Simulation summary

Ru₇Co in Amm2, orthorhombic, -1% strain applied along the [001] axis
functional: GFN1-xTB (tight binding)
volume per atom: 13.5 A^3/atom